Benchmark for elpasolite Cs2LiLaCl6 (Fm-3m)

### Lattice constant a
| source | value | notes |
|---|---|---|
| experiment | 10.724 Å | elpasolite (cubic K2NaAlF6 type), powder X-ray diffraction |
| DFT (PBE) | 10.84 Å | calculated |
| r2SCAN meta-GGA | 10.73 Å | calculated |
| DFT (PBEsol) | 10.58 Å | calculated |
| HSE06 hybrid DFT | 10.79 Å | calculated |